{"formula": "Ge(001) with an overlayer of GeO2", "case": "model's 8 Ge atoms bonded to two Ge and two O in the Ge in a stack", "xc": "PBEsol on HSE06 geometries", "remark": "atoms' shifts narrowly missed their lab check; one small model of the interface", "mean initial-state Ge 2p binding-energy shift (relative to the mean line inside the Ge) [eV]": 0.12, "lowest initial-state Ge 2p binding-energy shift (relative to the mean line inside the Ge) [eV]": 0.02, "highest initial-state Ge 2p binding-energy shift (relative to the mean line inside the Ge) [eV]": 0.24}